[PBEsol] orthorhombic FeCoSi (Pnma, no. 62): volume = 10.3 Å³/atom
[r2SCAN] rhombohedral TaCo₂Pd (R-3m, no. 166): volume = 13.2 Å³/atom